DFT results

cubic neon (space group Im-3m), +3% (001) biaxial strain
functional: DFT (LDA)
mean electron mass: 0.72 electron masses
lab value: unstrained Ne (solid, Fm-3m): electron mass = 0.5 m_e (from Wannier series of methyl iodide impurity, impurity absorption spectra)

orthorhombic MnFe5GeGa (space group Amm2), +1.5% strain applied along the [010] axis
functional: DFT-r2SCAN
net moment: 1.78 μB per atom